We ran optB88-vdW//rev-vdW-DF2 on CCHCCHCHCC* → CHCCHCHCC* + C* on Ru(10-11) (remark: not checked against measurements) and found that its reaction energy E_rxn, non-interacting separate adsorbates is -0.55 eV.

We ran rev-vdW-DF2 on the conversion of adsorbed MoHCl₄ and adsorbed hydrogen into adsorbed MoCl₄ and adsorbed H₂ on Mo(110) (remark: this method puts whole depositions too far uphill) and found that its reaction energy E_rxn, non-interacting separate adsorbates is -0.10 eV.